Calculated properties

With a collision-limit estimate on r2SCAN-D4//PBE0-D3(BJ) with Lindemann falloff, we obtain for the gas-phase reaction MoO2I2 → MoO2I + I (remark: not checked against measurements) a log₁₀ kub (s⁻¹), upper bound at T = 300 °C and p(N2) = 100 Pa of -11.4.